formula & system & theory & remark & result \\
\hline
clean amorphous HfO$_{2}$ & reaction Hf(OtBu)4 → Hf(OtBu)3* + OtBu* (Hf(OtBu)4 = tetrakis(tert-butoxo)hafnium), surface cell area 1.19 nm², p = 10 Pa & transition-state theory on r2SCAN+rVV10 & this method missed its lab check on sticking probabilities; crowded by its periodic images; one patch of a glass that a learned potential made; the product can fall back, so it assumes a further step that takes 1 s & log10(r$_{net}$ / s⁻¹) per site at 150 °C, competing reactions neglected 0.8; log10(r$_{net}$ / s⁻¹) per site at 250 °C, competing reactions neglected 0.8; log10(r$_{net}$ / s⁻¹) per site at 350 °C, competing reactions neglected 0.8; log10(r$_{net}$ / s⁻¹) per site at 450 °C, competing reactions neglected 0.8 \\
a-SiO$_{2}$ with a surface OH coverage of 4.1 per nm² & reaction O-[C3H9Si]* + Ni(dmap)2 → O-Ni(dmap)* + [C3H9Si]dmap (Ni(dmap)2 = bis(1-dimethylamino-2-propoxo)nickel) at a full inhibitor layer of (dimethylamino)trimethylsilane (bound by SiMe3(NMe2) + H* → SiC3H9* + C2H7N; 2.8 per nm²), less one molecule per cell,, surface cell area 1.45 nm², p = 10 Pa & transition-state theory on r2SCAN+rVV10 & not checked against measurements; its electronic state is in doubt; one patch of a glass that a learned potential made; the slab has a lower form; with estimated vibrations & log10(r$_{net}$ / s⁻¹) per site at 150 °C, competing reactions neglected -28.2; log10(r$_{net}$ / s⁻¹) per site at 250 °C, competing reactions neglected -23.9; log10(r$_{net}$ / s⁻¹) per site at 350 °C, competing reactions neglected -20.9 \\
pristine W(110) & reaction [C8H17S]* + Hf(NMe2)4 → NMe2* + [C8H17S]Hf(NMe2)3 (Hf(NMe2)4 = tetrakis(dimethylamido)hafnium) at a full inhibitor layer of 1-octanethiol (bound by OctSH → C8H17S* + ½ H2; 6.1 per nm²), surface cell area 1.48 nm², p = 10 Pa & transition-state theory on rev-vdW-DF2//r2SCAN+rVV10 & not checked against measurements; an inhibitor lifts off the surface, over an unknown barrier; from a constrained structure, not a true saddle; the final products' energy is unknown; with estimated vibrations & log10(r$_{net}$ / s⁻¹) per site at 150 °C, competing reactions neglected -130.1; log10(r$_{net}$ / s⁻¹) per site at 250 °C, competing reactions neglected -106.5; log10(r$_{net}$ / s⁻¹) per site at 350 °C, competing reactions neglected -90.5 \\
clean (100)-oriented TiN surface & reaction [C6H5O3P]H* + Ru(EtCp)2 → [C6H5O3P]Ru(EtCp)* + EtCpH (Ru(EtCp)2 = bis(ethylcyclopentadienyl)ruthenium) at a full inhibitor layer of phenylphosphonic acid (bound by PhPO3H2 → PC6H6O3* + ½ H2; 4.5 per nm²), less one molecule per cell,, surface cell area 1.78 nm², p = 10 Pa & transition-state theory on r2SCAN+rVV10 & not checked against measurements; a higher saddle may lie on the way; no saddle was found; the products lie above the transition state; with estimated vibrations & log10(r$_{net}$ / s⁻¹) per site at 150 °C, competing reactions neglected -26.3; log10(r$_{net}$ / s⁻¹) per site at 250 °C, competing reactions neglected -20.5; log10(r$_{net}$ / s⁻¹) per site at 350 °C, competing reactions neglected -16.7 \\
pristine Mo(110) & reaction HfCp2Me2 → HfC6H8* + C5H5* + CH3* (in which further bonds part too; HfCp2Me2 = bis(cyclopentadienyl)dimethylhafnium), surface cell area 1.12 nm², p = 10 Pa & transition-state theory on optB88-vdW//r2SCAN+rVV10 & r2SCAN+rVV10 missed its lab check on sticking probabilities; a higher saddle may lie on the way; other bonds change too; the adsorbed molecule has a nearly broken bond; the saddle covers only part of the step; with estimated vibrations & log10(r$_{net}$ / s⁻¹) per site at 150 °C, competing reactions neglected 4.1; log10(r$_{net}$ / s⁻¹) per site at 250 °C, competing reactions neglected 4.1; log10(r$_{net}$ / s⁻¹) per site at 350 °C, competing reactions neglected 4.1; log10(r$_{net}$ / s⁻¹) per site at 450 °C, competing reactions neglected 4.0 \\
bare cubic-phase TaN(100) with a distortion & reaction C2H3O2* → C2H3O* + O* at a full inhibitor layer of acetic acid (bound by AcOH → C2H3O2* + ½ H2; 5.2 per nm²), in-plane cell area 1.54 nm² & transition-state theory on rev-vdW-DF2//r2SCAN+rVV10 & r2SCAN+rVV10 missed its lab check on layers' densities and losses; a structure isn't fully relaxed; faster ways of decomposing weren't searched; the ideal slab's distortion is peculiar to this cell; the product can fall back, so it assumes a further step that takes 1 s; the products may lie far above their lowest places; with estimated vibrations & log10(r$_{net}$ / s⁻¹) per site at 150 °C, competing reactions neglected -19.6; log10(r$_{net}$ / s⁻¹) per site at 250 °C, competing reactions neglected -15.9; log10(r$_{net}$ / s⁻¹) per site at 350 °C, competing reactions neglected -13.3; log10(r$_{net}$ / s⁻¹) per site at 450 °C, competing reactions neglected -11.5 \\
Ru(0001), with a quarter layer of O in hcp hollows (2×2) & reaction MoO2Cl2 → MoO2Cl* + Cl* at a full inhibitor layer of (dimethylamino)trimethylsilane (bound by SiMe3(NMe2) → SiC3H9* + C2H6N*; 1.1 per nm²), 1.76 nm² cell, gas at 10 Pa & transition-state theory on optB88-vdW//r2SCAN+rVV10 & not checked against measurements; an upper limit; with estimated vibrations & log10(r$_{net}$ / s⁻¹) per site at 250 °C, competing reactions neglected 4.2; log10(r$_{net}$ / s⁻¹) per site at 400 °C, competing reactions neglected 3.9; log10(r$_{net}$ / s⁻¹) per site at 550 °C, competing reactions neglected 1.0 \\
β-Si3N4(0001) with 6.0 OH and 6.0 NH per nm², carrying the product of O-H* + Ru(cymene)(chd) → O-Ru(cymene)(chd·H)* & reaction Ru(cymene)(chd·H)* + H2 → RuH(cymene)* + chd·H2, surface cell area 1.50 nm², p = 10 Pa & transition-state theory on optB88-vdW//r2SCAN+rVV10 & not checked against measurements; a lower path may exist; the saddle may be that of another motion; the slab has a lower form & log10(r$_{net}$ / s⁻¹) per site at 150 °C, competing reactions neglected -2.0; log10(r$_{net}$ / s⁻¹) per site at 250 °C, competing reactions neglected -0.7; log10(r$_{net}$ / s⁻¹) per site at 350 °C, competing reactions neglected 0.2; log10(r$_{net}$ / s⁻¹) per site at 450 °C, competing reactions neglected 0.9 \\